First-principles data

[transition-state theory on PBEsol with r²SCAN+rVV10's prefactor] a single Fe adatom on bare GaN(10-10) (remark: the same calculation in r2SCAN+rVV10 missed its lab check on barriers; the adatom is metastable, as it's lower once it enters or rearranges the surface): rate per path of hopping in the second easiest direction (25 °C) = 6.8e-11 s⁻¹, rate per path of hopping in the second easiest direction (100 °C) = 2.8e-06 s⁻¹, rate per path of hopping in the second easiest direction (250 °C) = 0.50 s⁻¹, rate per path of hopping in the second easiest direction (400 °C) = 420 s⁻¹
[transition-state theory on rev-vdW-DF2 with r²SCAN+rVV10's prefactor] a single Na adatom on bare Si(100), with buckled dimers (p(2×2)) (remark: the same calculation in r2SCAN+rVV10 missed its lab check on barriers; the search for paths was incomplete; probably depends on the cell's size): rate per path of hopping in the second easiest direction (25 °C) = 1.5e+09 s⁻¹, rate per path of hopping in the second easiest direction (100 °C) = 5.7e+09 s⁻¹, rate per path of hopping in the second easiest direction (250 °C) = 2.7e+10 s⁻¹
[transition-state theory on r²SCAN+rVV10] single germanium adatom on the bare NiSi(010) surface indexed in the Pnma setting with b as the smallest lattice parameter (remark: this method missed its lab check on barriers; probably depends on the cell's size; the thin slab distorts; the surface is metastable, as it has a lower form): rate per path of hopping in the second easiest direction (25 °C) = 1.4e-05 s⁻¹, rate per path of hopping in the second easiest direction (100 °C) = 0.046 s⁻¹, rate per path of hopping in the second easiest direction (250 °C) = 460 s⁻¹, rate per path of hopping in the second easiest direction (400 °C) = 76000 s⁻¹
[transition-state theory on rev-vdW-DF2 with r²SCAN+rVV10's prefactor] Ag/H/Ge(100)-(2×1) (single Ag adatom, one H per dimer atom) (remark: the same calculation in r2SCAN+rVV10 missed its lab check on barriers; a lower route may have been missed; it lies within the top layers, so is no ordinary adatom; it has partly or wholly broken a bond of the surface; the prefactor is assumed, and may be tenfold off): rate per path of hopping in the second easiest direction (25 °C) = 4.7 s⁻¹, rate per path of hopping in the second easiest direction (100 °C) = 920 s⁻¹, rate per path of hopping in the second easiest direction (250 °C) = 380000 s⁻¹, rate per path of hopping in the second easiest direction (400 °C) = 1.1e+07 s⁻¹
[transition-state theory on HSE06//r²SCAN+rVV10 with r²SCAN+rVV10's prefactor] lone Pd ad-atom directly on AlN(10-10), with no layer in between (remark: the same calculation in r2SCAN+rVV10 missed its lab check on barriers): rate per path of hopping in the second easiest direction (25 °C) = 0.16 s⁻¹, rate per path of hopping in the second easiest direction (100 °C) = 70 s⁻¹, rate per path of hopping in the second easiest direction (250 °C) = 73000 s⁻¹, rate per path of hopping in the second easiest direction (400 °C) = 3.5e+06 s⁻¹
[transition-state theory on PBEsol with r²SCAN+rVV10's prefactor] lone Zn ad-atom directly on InP(110), with no layer in between (remark: the same calculation in r2SCAN+rVV10 missed its lab check on barriers; the adatom is metastable, as it's lower once it enters or rearranges the surface): rate per path of hopping in the second easiest direction (25 °C) = 1.4 s⁻¹, rate per path of hopping in the second easiest direction (100 °C) = 700 s⁻¹, rate per path of hopping in the second easiest direction (250 °C) = 860000 s⁻¹, rate per path of hopping in the second easiest direction (400 °C) = 4.4e+07 s⁻¹
[transition-state theory on RPBE with PBEsol's prefactor] In/Ru(10-10) (single adatom) (remark: the same calculation in r2SCAN+rVV10 missed its lab check on barriers; the slab's magnetism may be an artefact): rate per path of hopping in the second easiest direction (25 °C) = 33 s⁻¹, rate per path of hopping in the second easiest direction (100 °C) = 4800 s⁻¹, rate per path of hopping in the second easiest direction (250 °C) = 1.4e+06 s⁻¹, rate per path of hopping in the second easiest direction (400 °C) = 3.3e+07 s⁻¹
[transition-state theory on r²SCAN+rVV10] Mg/Al(110) (single adatom) (remark: this method missed its lab check on barriers): rate per path of hopping in the second easiest direction (25 °C) = 0.96 s⁻¹, rate per path of hopping in the second easiest direction (100 °C) = 350 s⁻¹, rate per path of hopping in the second easiest direction (250 °C) = 280000 s⁻¹, rate per path of hopping in the second easiest direction (400 °C) = 1.2e+07 s⁻¹